Calculated properties

| Formula | Case | Functional | Remark | Result |
|---|---|---|---|---|
| isolated As⁰–Tc⁰ atom pair | lowest state found, head-on (180° c.m. scattering), c.m. energies | scalar-relativistic LDA | not checked against measurements | distance of closest approach (at 1000 eV) 0.622 Å; distance of closest approach (at 3000 eV) 0.4492 Å |
| hcp Ru(0001) / 4 atomic planes of Mo2N (fcc metal with ordered N in half of its octahedral holes)(001) / hcp Ru(0001) junction | lowest layer named first, shared in-plane supercell holding 17:6:17 surface cells, peak strain 2.3%, angle between close-packed rows across the lower interface 4°, across the upper 4° | RPBE | the same calculation in r2SCAN missed its lab check; an idealized interface | work of adhesion (between the Mo2N and the upper Ru) 2.78 J/m² |
| free-standing (101) slab of tetragonal (P42/nmc) ZrO<sub>2</sub> with 5 cation layers | clean surfaces, biaxial strain ε = -3%, indices of the 3.6 × 3.6 × 5.2 Å bulk cell | r2SCAN on r2SCAN+rVV10 geometries | not checked against measurements | surface energy (mean of both faces, relative to the equally strained crystal) 1.18 J/m²; energy relative to the bulk monoclinic (P21/c) phase without strain 401.0 meV per cation; energy of the equally strained crystal that it was cut from relative to the bulk monoclinic (P21/c) phase without strain 86.1 meV per cation; magnitude of the difference between its faces' vacuum levels 0.01 eV |
| gas-phase reaction AlClF2 → AlClF + F | - | rev-vdW-DF2//PBE0-D3(BJ) | not checked against measurements | reaction enthalpy at 298 K 640.8 kJ/mol |